Formula, Symmetry, Case, Theory, Remark, Result
"D022 Al3V(112) with a flat, clean surface", -, 1×1 surface unit cell, r²SCAN, -, relaxation of the top interlayer spacing (negative if it contracts) 1.2 %
Al (aluminium), "Fm-3m, no. 225", "free-standing 0.69 nm thick (111) film, 3 atomic planes, ordered array of 7.3 O adatoms per nm² on the upper surface, at 300 K, current flow in the [10-1] direction", r²SCAN, not checked against measurements, ballistic conductance per width (Fermi level shifted by -0.2 eV) 5.97 G₀/nm; ballistic conductance per width (Fermi level shifted by -0.1 eV) 5.99 G₀/nm; ballistic conductance per width (Fermi level shifted by +0.1 eV) 5.24 G₀/nm; ballistic conductance per width (Fermi level shifted by +0.2 eV) 4.73 G₀/nm
pair of neutral Mn and Fe atoms in vacuum, -, "lowest electronic state found, relative to the separated-atom limit", scalar-relativistic MP2, "not checked against measurements; far from CCSD(T), as second order isn't enough", interaction energy (1 Å apart) 49.74 eV; interaction energy (1.1 Å apart) 24.25 eV; interaction energy (1.2 Å apart) 9.834 eV
*Al(CH3CH(CH2)CH3)3Br → *Al(CH3CH(CH2)CH3)3 + *Br on γ-TiAl(110) (Al-terminated), -, -, harmonic transition-state theory on rev-vdW-DF2, "this method missed its lab check on barriers; only an estimate, as no saddle converged", "log10 of the forward rate constant in s⁻¹ (200 °C) 9.2; log10 of the forward rate constant in s⁻¹ (300 °C) 9.9; log10 of the forward rate constant in s⁻¹ (400 °C) 10.4; log10 of the backward rate constant in s⁻¹ (300 °C, per site at unit coverages) 11.8"